First-principles data

Cs2TaNbO6 (cesium tantalum niobium oxide) (R3m) was studied in DFT (PBEsol), where its lowest optical phonon at the zone centre (negative if imaginary) equals 115.6 cm⁻¹, its mean electronic relative permittivity equals 5.102, its long-wavelength refractive index (mean over directions) equals 2.259 and its birefringence (extraordinary less ordinary index) equals -0.153.
In2Na2OSe3 (C2) (in the Na2Ga2OSe3 lattice) was studied in r²SCAN+D4, where its lowest optical phonon at the zone centre (negative if imaginary) equals 59.68 cm⁻¹, its mean electronic relative permittivity equals 5.106 and its long-wavelength refractive index (mean over directions) equals 2.260.
Within HSE06 hybrid DFT, AlInPSb (Pmm2) is found to have a lowest optical phonon at the zone centre (negative if imaginary) of 37.69 cm⁻¹.
Within DFT (PBEsol), Cs2TeO4 (cesium tellurate) (I4/mmm) is found to have a lowest optical phonon at the zone centre (negative if imaginary) of 76.05 cm⁻¹, a mean electronic relative permittivity of 4.211 and a long-wavelength refractive index (mean over directions) of 2.052.